Simulation summary

Formula, Symmetry, System, Method, Remark, Result
ordered Sc0.5Al0.5N, "P4/mmm, no. 123", under biaxial strain of +1.2% in the (001) plane, r²SCAN, -, volume per atom 10.2 Å^3/atom
Li2GeN2, "I4/mmm, no. 139", -, PBEsol, -, D_calc 2.652 g cm⁻³; mean nearest-neighbor separation 1.839 angstrom; a 3.722 angstrom; lattice constant c 10.35 angstrom; mean bond length between the Ge site and its 2 nearest neighbours 1.686 angstrom
WPt5Al4, "P4/mmm, no. 123", -, LAK, doubtful: it includes the strain energy of another functional's geometry, formation energy -0.75 eV atom⁻¹
Sc2N, "R-3m, no. 166", -, rMS-RPBEl, -, volume per atom 16.5 Å^3/atom